Simulation summary

When n-type conduction in ZnSnSbAs (Cc) is calculated with HSE06 with spin–orbit coupling, the thermopower S with 1e+18 carriers/cm³ at 900 K is -314 μV/K, the thermopower S with 1e+19 carriers/cm³ at 900 K is -253 μV/K and the thermopower S with 1e+20 carriers/cm³ at 900 K is -172 μV/K.
We ran r²SCAN+rVV10 on ordered Ba0.8Sr0.2Te (R-3m) (temp. 300 K) and found that its phonon frequency below which 50% of the heat is carried for a grain size of 100 nm is 57 cm⁻¹ and its phonon frequency below which 90% of the heat is carried for a grain size of 100 nm is 90 cm⁻¹.